Task: estimate the r²SCAN+rVV10 result for CsCdPuS3 [Cmcm].
Answer: nearest neighbours (Cd–S) 2.48 Å, nearest neighbours (Pu–S) 2.82 Å and nearest neighbours (Cs–S) 3.49 Å

Q: What does r2SCAN give for ScMnGa2 [Cmcm, no. 63]?
A: The nearest neighbours (Ga–Ga) is 2.51 Å, the nearest neighbours (Mn–Ga) is 2.56 Å and the nearest neighbours (Sc–Ga) is 2.87 Å.